First-principles data

Task: estimate the optB88-vdW result for Zn2Hg2Se2TeS in P3m1.
Answer: E_f -0.43 eV per atom

Task: estimate the PET-OMat-S (machine-learned potential) result for Ga2MgGeN4 in I-4 (-0.75% isotropic strain within the (001) plane).
Answer: energy difference ΔE with respect to the unstrained lattice 0.996 meV per atom and average in-plane stress (σxx + σyy)/2 (tensile > 0) -1.826 GPa